Computed values

Br3Cl2Cs2ISn2 [Amm2] by SevenNet-l3i5 (machine-learned potential) (remark: doubtful: the cell and its end members may not have kept one structure) => ΔE_mix vs. Amm2 Cs2Sn2Cl5I and Amm2 Cs2Sn2Br5I 2.523 meV/atom